Simulation summary

Task: estimate the r²SCAN+rVV10 result for the reaction C5H9O2* + H2 → tBuCOOH + H* at a full inhibitor layer of pivalic acid (bound by tBuCOOH → C5H9O2* + ½ H2; 3.9 per nm²) on clean TiN (100) facet (simulation cell cross-section 1.78 nm²) (remark: the reference surface relaxed to a lower form).
Answer: dTS(H–O) of the bond formed in the reaction 1.00 Å, H-H distance at the transition state, for a bond that the reaction breaks 1.66 Å, shorter of the two scissile oxygen–titanium bond distances at the transition state 2.25 Å, oxygen–titanium distance in the transition state for the longer of the two such bonds broken in the reaction 3.65 Å, lower limit of the transition-state imaginary frequency 396 cm⁻¹ and zero-point vibrational energy (ZPVE) correction to the transition-state energy vs separated reactants 0.18 eV

Q: What does r²SCAN+rVV10 give for the reaction C6H6O3P* + H* → PhPO3H2 at a full inhibitor layer of phenylphosphonic acid (bound by PhPO3H2 + OH* → PC6H6O3* + H2O; 3.4 per nm²) on amorphous SiO2 with 4.1 OH/nm² (simulation cell cross-section 1.45 nm²) (remark: one patch of a glass that a learned potential made; the saddle may be that of another motion; the slab has a lower form)?
A: The dTS(H–O) of the bond formed in the reaction is 0.97 Å, the dTS(O–Si) of the bond formed in the reaction is 1.67 Å, the dTS(O–H) of the bond cleaved in the reaction is 2.77 Å, the dTS(O–Si) of the bond cleaved in the reaction is 4.15 Å, the lower limit of the transition-state imaginary frequency is 74 cm⁻¹ and the zero-point energy correction to the activation energy is -0.02 eV.

Task: estimate the r²SCAN+rVV10 result for the reaction Ru(C5H5)(CO)2* + H2 → RuH(C5H5)(CO)2* + H* (with that H on an atom that held the fragment) on amorphous TiO2 with 4.1 OH per nm² after RuCpEt(CO)2 chemisorption by O-H* + RuCpEt(CO)2 → O-Ru(C5H5)(CO)2* + C2H6 (simulation cell cross-section 1.46 nm²) (remark: one patch of a glass that a learned potential made).
Answer: dTS(H–O) of the bond formed in the reaction 1.97 Å, dTS(Ru–H) of the bond formed in the reaction 2.31 Å, H-H distance at the transition state, for a bond that the reaction breaks 0.77 Å, lower limit of the transition-state imaginary frequency 356 cm⁻¹ and zero-point vibrational energy (ZPVE) correction to the transition-state energy vs separated reactants 0.08 eV

Task: estimate the r²SCAN+rVV10 result for the reaction N-H* + MoO2Cl2 → N-MoOCl2(OH)* on θ-TaN(0001), with a full layer of NH in the places of the next N (0.89 nm² cell).
Answer: dTS(H–O) of the bond formed in the reaction 1.04 Å, dTS(Mo–N) of the bond formed in the reaction 3.09 Å, dTS(N–H) of the bond cleaved in the reaction 1.59 Å, lower limit of the transition-state imaginary frequency 122 cm⁻¹ and zero-point vibrational energy (ZPVE) correction to the transition-state energy vs separated reactants -0.05 eV

Q: What does r²SCAN+rVV10 give for the reaction MoO2(acac)* + H2 → MoHO2* + Hacac on Cu2O(100) with 5.6 bridging OH per nm² (a model of copper's native oxide), carrying the product of O-H* + MoO2(acac)2 → O-MoO2(acac)* + Hacac (simulation cell cross-section 1.43 nm²) (remark: the precursor's own reaction is doubtful)?
A: The dTS(H–O) of the bond formed in the reaction is 1.30 Å, the dTS(Mo–H) of the bond formed in the reaction is 1.91 Å, the H-H distance at the transition state, for a bond that the reaction breaks is 0.94 Å, the shorter of the two scissile molybdenum–oxygen bond distances at the transition state is 2.05 Å, the molybdenum–oxygen distance in the transition state for the longer of the two such bonds broken in the reaction is 2.97 Å and the lower limit of the transition-state imaginary frequency is 860 cm⁻¹.

Q: What does r²SCAN+rVV10 give for the reaction RuCp2 → C10H9Ru* + H* (by C-H scission, with the H going to the surface's O; RuCp2 = bis(cyclopentadienyl)ruthenium) on Mo(110), with half a layer of O in threefold hollows (2×1) (1.12 nm² cell)?
A: The dTS(H–O) of the bond formed in the reaction is 1.64 Å, the dTS(C–H) of the bond cleaved in the reaction is 1.66 Å and the lower limit of the transition-state imaginary frequency is 458 cm⁻¹.

Task: estimate the r²SCAN+rVV10 result for the reaction C8H18O3P* + H2O → OctPO3H2 + OH* at a full inhibitor layer of octylphosphonic acid (bound by OctPO3H2 → PC8H18O3* + ½ H2; 5.7 per nm²) on bare Ru(0001) (1.57 nm² cell) (remark: other bonds change too).
Answer: dTS(H–O) of the bond formed in the reaction 1.09 Å, dTS(O–H) of the bond cleaved in the reaction 1.26 Å, O-Ru interatomic distance at the TS geometry (min. of 3 bonds broken in the reaction) 2.11 Å, longest of the 3 scissile O–Ru bond lengths in the TS geometry 2.95 Å, lower limit of the transition-state imaginary frequency 73 cm⁻¹ and zero-point vibrational energy (ZPVE) correction to the transition-state energy vs separated reactants -0.06 eV

Q: What does r²SCAN+rVV10 give for the reaction C2H5O* + H2 → EtOH + H* at a full inhibitor layer of ethanol (bound by EtOH + OH* → C2H5O* + H2O; 4.7 per nm²) on amorphous Ta2O5 with 4.7 OH/nm² (simulation cell cross-section 1.27 nm²) (remark: an unconfirmed saddle; one patch of a glass that a learned potential made; the slab has a lower form)?
A: The dTS(H–O) of the bond formed in the reaction is 1.14 Å, the dTS(H–Ta) of the bond formed in the reaction is 1.94 Å, the H-H distance at the transition state, for a bond that the reaction breaks is 1.06 Å, the shorter of the two scissile oxygen–tantalum bond distances at the transition state is 2.15 Å, the oxygen–tantalum distance in the transition state for the longer of the two such bonds broken in the reaction is 3.39 Å and the lower limit of the transition-state imaginary frequency is 93 cm⁻¹.